formula	symmetry	case	method	remark	result
(11-20) TiAl4 surface	R-3m	8.8 Å thick	PBEsol	doubtful: it includes the strain energy of another functional's geometry	specific surface energy 1.38 J m-2
Cd6Se2STe3	P31m	-	PBEsol	-	speed of sound (shear waves, polycrystal) 1.582 km s⁻¹; Debye temperature from elastic constants 169.9 K
Pt3Fe	P4/mmm	Co substituting for Fe, 1 in 8	LDA	-	electronic DOS in a window of about ±0.4 eV centered on the Fermi energy 1.079 states/eV per atom; spin polarization near the Fermi level 3.47 %; M_tot per cell 1.305 μB; maximum atom-resolved spin moment 3.033 μB
TaMoSe3Te	P3m1	Mo(i) (q = 0) center, periodic cell with 24 atoms	PBE	doubtful: the average over energy may be far from the value at the Fermi level itself, and can even change the other way	electronic DOS in a window of about ±0.4 eV centered on the Fermi energy 0.473 states/eV per atom
B3As2N	Cmc21	-	PBEsol	-	average high-frequency dielectric constant 9.384; n_avg (long-wavelength limit, mean over directions) 3.063
ordered In0.5Ga1.5O3	R3	-	PBEsol	-	a 5.135 Å; lattice constant c 13.70 Å
(11-20) Zn3SSe2 surface	P3m1	8.0 Å thick	HSE06@PBE	-	calculated E_g^dir 2.992 eV
Ti3Nb2N5	C2/m	O substituting for N (site 3 of 3), 1 in 15	PBEsol	-	energy of substitution -1.48 eV
Ge2NBr	Pmn21	atomically thin sheet, 2 monolayers	rev-vdW-DF2	doubtful	m_h* (harmonic average over directions) 0.761 m0
ordered In0.25Ga0.75S	-	atomically thin sheet	r²SCAN	doubtful	electron affinity (EA) 3.80 eV
(11-20) ordered Mg0.5Zn0.5Se surface	R3m	8.3 Å thick	LDA	-	calculated E_g^dir 2.053 eV
In2NAs	P-4m2	As(i) (q = 0) center, periodic cell with 32 atoms	PBEsol	-	electronic DOS in a window of about ±0.4 eV centered on the Fermi energy 0.112 states/eV per atom
MnSbSe2I	C2/m	-	PBEsol	-	maximum atom-resolved spin moment 4.248 μB
Co2Ni3	Immm	-	LDA	-	calculated VBM–CBM gap 0.00 eV
Mn2PtNi9	Cmmm	-	PBE	-	electronic DOS in a window of about ±0.4 eV centered on the Fermi energy 1.249 states/eV per atom; spin polarization near the Fermi level -17.22 %; maximum atom-resolved spin moment 3.112 μB
SnGeSi6O16	C2	-	PBEsol	doubtful	m_h* (harmonic average over directions) 3.307 m0